Q: What does v2-sregTM give for a neutral vanadium antisite on the Ge site (site 1 of 2) in V12RuGe3 in No. 47 (periodic cell with 32 atoms)?
A: The DOS near EF (about ±0.4 eV) is 0.950 states/eV per atom.

Q: What does GGA-PBEsol give for CrV2S4 in P-1?
A: The DOS near EF (about ±0.4 eV) is 0.585 states/eV per atom and the maximum local spin moment is 2.139 μB.

Task: estimate the r²SCAN result for a Li-for-Ag substitution (Li_Ag) in CaAg2In5 in No. 71 (1 in every 6 substituted).
Answer: DOS near EF (about ±0.4 eV) 0.298 states/eV per atom

Task: estimate the r2SCAN+D3(BJ) result for a neutral Ti vacancy (V_Ti) in titanium ditelluride (TiTe2) in No. 166 (periodic cell with 36 atoms).
Answer: DOS near EF (about ±0.4 eV) 0.425 states/eV per atom

Task: estimate the GGA-PBEsol result for an In-for-Al substitution (In_Al) in TiAuAl in No. 107 (1 in every 9 substituted).
Answer: DOS near EF (about ±0.4 eV) 0.642 states/eV per atom

Task: estimate the GGA-PBEsol result for Pt7AlGe2 in No. 139.
Answer: DOS near EF (about ±0.4 eV) 0.423 states/eV per atom

Task: estimate the vdW-DF3-opt2 result for Sn5Ge7 in No. 3.
Answer: DOS near EF (about ±0.4 eV) 0.107 states/eV per atom

Q: What does vdW-DF-cx give for a Bi-for-Ge substitution (Bi_Ge) (next to 3 Hf and 6 Ru) in HfRuGe in No. 9 (1 in every 12 substituted)?
A: The DOS near EF (about ±0.4 eV) is 0.379 states/eV per atom.

Task: estimate the GGA-PBEsol result for a neutral B interstitial in La2Au7Al3 in P2/m (24-atom cell).
Answer: DOS near EF (about ±0.4 eV) 0.398 states/eV per atom

Q: What does HSEsol give for I substituting for Te (site 1 of 3) in Zr5Te6 in P-3m1 (1 in 18)?
A: The DOS near EF (about ±0.4 eV) is 0.418 states/eV per atom.

Task: estimate the BEEF-vdW result for a Ge-for-Si substitution (Ge_Si) in YRe4Si2 in No. 136 (1 in every 8 substituted).
Answer: DOS near EF (about ±0.4 eV) 0.487 states/eV per atom

Q: What does GGA-PBEsol give for a neutral Fe vacancy (V_Fe) (next to 2 Co, 4 Fe and 2 Mn) in MnFe6Co in No. 139 (periodic cell with 32 atoms)?
A: The DOS near EF (about ±0.4 eV) is 1.139 states/eV per atom, the spin polarisation in the vicinity of the Fermi level is 26.91 %, the total spin moment per cell is 63.03 μB and the maximum local spin moment is 2.271 μB.